| Compound | Symmetry | Functional | Result |
|---|---|---|---|
| C2H7NO3S | P2_1/c, monoclinic | r2SCAN+rVV10 | energy above hull 105 meV/atom; cohesive energy 4.09 eV/atom; density 1.82 g/cm³ |
| MgPt2RhO6 | Cmmm, orthorhombic | r2SCAN | shear modulus 79.6 GPa; Young's modulus 212 GPa; Poisson ratio 0.33; density 9.18 g/cm³; hydrostatic bulk modulus 209 GPa; universal anisotropy index 0.82 |
| MgAg4Ga4 | C2/m, monoclinic | r2SCAN | elastic constant (C11) 105 GPa; elastic constant (C12) 59.9 GPa; elastic constant (C13) 62.2 GPa; elastic constant (C22) 81.7 GPa; elastic constant (C23) 51.6 GPa; elastic constant (C33) 89.7 GPa |
| Ba3TiP3 | Cmce | r2SCAN+rVV10 | nearest neighbours (Ti–P) 2.41 Å; nearest neighbours (Ba–P) 3.18 Å |
| HgCrSeO6 | C2 | r2SCAN | nearest neighbours (Se–O) 1.79 Å; nearest neighbours (Cr–O) 1.82 Å; nearest neighbours (Hg–O) 2.29 Å |
| Y4Si3S12 | R3c, rhombohedral | r2SCAN with spin–orbit coupling | valence spin splitting 1 meV; conduction spin splitting 0.00 meV |
| Rb2UPu2S6 | C2/m | r2SCAN+rVV10 | electron mass (along a) 5.1 m_e; electron mass (along b) 9.4 m_e |
| Sc5Si2Te | I4/mcm | r2SCAN | elastic constant (C11) 165 GPa; elastic constant (C12) 27.1 GPa; elastic constant (C13) 60.8 GPa; elastic constant (C33) 118 GPa; elastic constant (C44) 53.2 GPa; elastic constant (C66) 46.9 GPa |